First-principles data

* RhNiSi2 (No. 99): r²SCAN first-neighbor distance r(Ni–Si) 2.30 angstrom, first-neighbor distance r(Rh–Si) 2.43 angstrom
* In3Hf4Y2N3 (No. 15): r²SCAN computed energy band gap 0.00 eV
* Sr2CuAs2O8 (No. 12): r²SCAN+U total magnetic moment per atom 0.00 μB/atom
* In5CuSc (No. 123): r²SCAN reflectivity (450 nm) 67 %, reflectivity (550 nm) 67 %, reflectivity (633 nm) 68 %, reflectivity (650 nm) 67 %